Calculated properties

* substitutional gallium (Ga_Hf) near the interface in an amorphous HfO2-on-InGaZn4O7 stack, both layers amorphous, distance to interface 1 = 3.8 Å, in a-HfO2, O coordination number 7: TASK (remark: one site in one model; a metastable level in HSE06; includes a wider rearrangement of the stack; involves a charge at which the stack's own anions bond to each other; not converged with the cell's size; its depth differs with its charge; the same calculation in HSE06 missed its lab check) transition level above valence band of amorphous InGaZn4O7 (+1/0) 0.90 eV